Within r²SCAN, a Ga atom (bonded to 5 O; 3.86 Å from the defect) at an O vacancy holding two H (charge +2; as one H on metal and a hydroxyl; the missing O was bonded to 1 In, 1 Ga and 1 Zn; nearest metals Ga at 1.8 Å, In at 2.4 Å, Zn at 2.5 Å, Zn at 3.0 Å and Ga at 3.6 Å) in InGaZnO$_{4}$ with an amorphous structure (remark: such values missed their lab check; a learned potential made the glass) is found to have a ⁷¹Ga NMR quadrupolar coupling parameter C_Q of -16.4 MHz and an electric-field-gradient (EFG) asymmetry η of 0.45.